crystal & space group & case & theory & remark & average Fermi velocity [×10⁵ m/s] \\
\hline
In2RhBa & Cmcm & r2SCAN structure, axes a < c < b & HSE06 & - & 6.97 \\
Sr4Bi3 & I-43d & r2SCAN structure & r²SCAN & without dispersion, so weakly bound layers or chains may lie too far apart & 2.48 \\